Simulation summary

PBEsol gives RuPbF6 (R-3) (remark: without LO-TO splitting) a highest-frequency Γ mode without LO–TO splitting of 586 1/cm. HSE06 predicts that W2TiC2 (Immm) (remark: without LO-TO splitting) has a highest-frequency Γ mode without LO–TO splitting of 735 1/cm.